Simulation summary

NaLiHg2F6 [R-3] / r²SCAN / principal EFG component V_zz at the Na site 0.80 ×10²¹ V/m² / sodium electric field gradient (EFG) asymmetry parameter 0.00 / unsigned quadrupole coupling constant (QCC) of Na 2.02 MHz / highest nuclear quadrupole resonance frequency of sodium 1.01 MHz / principal EFG component V_zz at the Li site 0.054 ×10²¹ V/m² / lithium electric field gradient (EFG) asymmetry parameter 0.00
TaNbGe4 [C2/m] / r²SCAN / avg. Bader vol. (Ta) 15.0 Å3 / avg. Bader vol. (Nb) 14.5 Å3 / avg. Bader vol. (Ge) 16.9 Å3
Nb5RuPt4 [P4/mmm] / r²SCAN / volume-normalized absorption cross section of a small nanosphere in water (400–700 nm) 11 μm²/μm³ / volume-normalized absorption cross section of a small nanosphere in water (700–1350 nm) 3.9 μm²/μm³
TiWGe [Pnma] / r²SCAN / (ρλ)_max (worst transport axis) 24.5 ×10⁻¹⁶ Ω m²
P2Se2O9 [Cc] / r²SCAN / hole eff. mass (5° from bc-plane normal) 1.7 m_0 / hole effective mass at 5 degrees from the crystallographic c direction 2.0 m_0 / hole effective mass along b 2.4 m_0
ScSnTaO₆ [P4₂nm] / r²SCAN / principal EFG component V_zz at the Ta site 14.3 ×10²¹ V/m² / tantalum electric field gradient (EFG) asymmetry parameter 1 / unsigned quadrupole coupling constant (QCC) of Ta 1099 MHz / highest nuclear quadrupole resonance frequency of tantalum 210 MHz
BaSrPd₂In₂ [P3̄m1] / r²SCAN / average Bader charge of Ba 1.25 e / average Bader charge of Sr 1.36 e / average Bader charge of Pd -1.16 e / average Bader charge of In -0.15 e
AuSb₃Se₃ [P2₁/m] / HSE06 / calculated energy band gap 0.00 eV
K4Cd2SnGe [Amm2] / HSE06 / calculated lowest direct bandgap 0.66 eV / calculated band gap with SOC 0.34 eV / calculated smallest same-k valence-to-conduction gap with SOC 0.66 eV
TaIrCu [Imm2] / r²SCAN / Drude plasma frequency 4.98 eV / root mean square (RMS) electron velocity on the Fermi surface 5.29 ×10⁵ m/s / bulk resistivity × electron mean free path 11.1 ×10⁻¹⁶ Ω m² / smallest principal plasma frequency 2.83 eV / Drude plasma energy (maximum over directions) 6.26 eV / best-axis ρλ 6.45 ×10⁻¹⁶ Ω m²
SrMg₂In [P4/nmm] / r²SCAN / spectral extent of optical hyperbolicity 0.05 eV / average interband ε₂ between 800 and 2500 nm 33
Ba₃UHf₂O₉ [P3̄m1] / r2SCAN+U / local magnetic moment on U 1.64 μ_B